Computed values

Task: estimate the r2SCAN meta-GGA result for Bi2GeIn2 (C2/m) (on the lattice of In2SnBi2) (remark: doubtful).
Answer: DOS near E_F (about ±0.2 eV) 0.380 states/eV per atom

Q: What does DFT-LDA give for AuBa2 (I4/mmm)?
A: The DOS near E_F (about ±0.2 eV) is 0.912 states/eV per atom and the average v_F is 4.036 10⁵ m/s.

Q: What does r²SCAN+SOC give for CuRh (Pm-3m)?
A: The DOS near E_F (about ±0.2 eV) is 0.780 states/eV per atom, the largest local magnetic moment (spin contribution) is 0.982 Bohr magnetons and the largest absolute orbital contribution to an atom's magnetic moment is 0.085 Bohr magnetons.

Q: What does r2SCAN meta-GGA give for Ba2GeSnZn2 (P-6m2)?
A: The DOS near E_F (about ±0.2 eV) is 0.227 states/eV per atom, the direction-averaged ω_p is 1.928 eV, the basal-plane Drude plasma energy ħω_p is 2.254 eV, the orientation-averaged ρλ product is 65.47 10⁻¹⁶ Ω m², the (ρλ)_ab is 50.25 10⁻¹⁶ Ω m² and the c-axis resistivity scaling figure of merit (ρ_0λ) is 166.1 10⁻¹⁶ Ω m².

Q: What does BEEF-vdW give for Ge3LaOs (I4mm)?
A: The DOS near E_F (about ±0.2 eV) is 0.416 states/eV per atom.

Q: What does r²SCAN+SOC give for AlAu2Ta (P63/mmc) (on the lattice of ZrAu2Al)?
A: The DOS near E_F (about ±0.2 eV) is 0.537 states/eV per atom.

Q: What does GGA-PBEsol give for Nb2Pt (I4/mcm)?
A: The DOS near E_F (about ±0.2 eV) is 0.951 states/eV per atom.

Task: estimate the r²SCAN+SOC result for AuCaPdZn (R3m) (on the lattice of CaPdCuZn).
Answer: DOS near E_F (about ±0.2 eV) 0.344 states/eV per atom and average v_F 7.635 10⁵ m/s

Q: What does r2SCAN meta-GGA give for LiSe2Zr (P-3m1) (+0.75% uniaxial strain along [0001])?
A: The DOS near E_F (about ±0.2 eV) is 0.405 states/eV per atom, the average v_F is 5.164 10⁵ m/s, the E_strained − E_unstrained is 0.306 meV/atom and the uniaxial stress σ (positive in tension) is 0.639 GPa.

Task: estimate the r²SCAN+SOC result for Cd2SnS2Te (P3m1).
Answer: DOS near E_F (about ±0.2 eV) 0.083 states/eV per atom

Q: What does GGA-PBEsol give for BaIrRh (Imma)?
A: The DOS near E_F (about ±0.2 eV) is 1.168 states/eV per atom, the G_H is 39.57 GPa, the Young's modulus (Voigt–Reuss–Hill average) is 107.9 GPa, the direction-averaged ω_p is 3.478 eV, the orientation-averaged ρλ product is 12.66 10⁻¹⁶ Ω m² and the Poisson's ratio (Voigt–Reuss–Hill average) is 0.364.

Task: estimate the OFR2 result for Ta4W (R-3m).
Answer: DOS near E_F (about ±0.2 eV) 1.079 states/eV per atom

Q: What does r²SCAN+D3(BJ)-ATM give for TaWMoAs3 (R3) (on the lattice of TaWMoP3)?
A: The DOS near E_F (about ±0.2 eV) is 0.469 states/eV per atom.

Task: estimate the r²SCAN-L result for strontium diazenide (SrN2) (C2/c).
Answer: DOS near E_F (about ±0.2 eV) 0.496 states/eV per atom

Q: What does HSE12s+SOC give for Hf3S2Se3Te (P3m1)?
A: The DOS near E_F (about ±0.2 eV) is 0.153 states/eV per atom.

Task: estimate the r2SCAN meta-GGA result for Nb3TiCN2 (Immm).
Answer: DOS near E_F (about ±0.2 eV) 0.486 states/eV per atom

Q: What does r2SCAN meta-GGA give for GaPd (Pm-3m)?
A: The DOS near E_F (about ±0.2 eV) is 0.329 states/eV per atom and the average v_F is 9.207 10⁵ m/s.

Task: estimate the v2-sregTM result for RuPt2Al4 (R-3m) (+2% uniaxial strain along [0001], other dimensions held).
Answer: DOS near E_F (about ±0.2 eV) 0.261 states/eV per atom

Q: What does r2SCAN meta-GGA give for BaSr3Zn2 (P4mm)?
A: The DOS near E_F (about ±0.2 eV) is 0.826 states/eV per atom, the direction-averaged ω_p is 3.229 eV, the basal-plane Drude plasma energy ħω_p is 3.474 eV, the c-axis Drude plasma frequency is 2.675 eV, the orientation-averaged ρλ product is 22.39 10⁻¹⁶ Ω m² and the (ρλ)_ab is 19.36 10⁻¹⁶ Ω m².

Q: What does OFR2 give for Au3Si (Pm-3m)?
A: The DOS near E_F (about ±0.2 eV) is 0.355 states/eV per atom and the average v_F is 8.178 10⁵ m/s.

Q: What does DFT-LDA give for Ga6La (P4/mmm)?
A: The DOS near E_F (about ±0.2 eV) is 0.217 states/eV per atom.

Task: estimate the HSE06 hybrid DFT result for Co4Si (I4/m) (-1.5% uniaxial strain along [001], other dimensions held).
Answer: DOS near E_F (about ±0.2 eV) 0.233 states/eV per atom, spin polarization near E_F 15.43 %, largest local magnetic moment (spin contribution) 1.808 Bohr magnetons, E_strained − E_unstrained 1.721 meV/atom and uniaxial stress σ (positive in tension) -3.210 GPa

Task: estimate the r2SCAN meta-GGA result for SnZr2 (I4/mmm).
Answer: DOS near E_F (about ±0.2 eV) 0.534 states/eV per atom, average v_F 2.972 10⁵ m/s, direction-averaged ω_p 2.514 eV, basal-plane Drude plasma energy ħω_p 2.167 eV, c-axis Drude plasma frequency 3.094 eV and orientation-averaged ρλ product 32.29 10⁻¹⁶ Ω m²

Q: What does r2SCAN meta-GGA give for AgF6PdRb2 (Fm-3m) (remark: doubtful: a missing or small moment may come from starting with too little spin, or none)?
A: The DOS near E_F (about ±0.2 eV) is 0.403 states/eV per atom.